Computed values

Formula  Case  Functional  Cl-Hf distance of the newly formed bond in the product [Å]
HfF4(-111)  ligand transfer F* + SiCl2(CH3)2 → Cl* + SiFCl(CH3)2, which hands Cl to a top Hf atom (originally bonded to 6 F), 1.78 nm² cell  r²SCAN+rVV10  2.31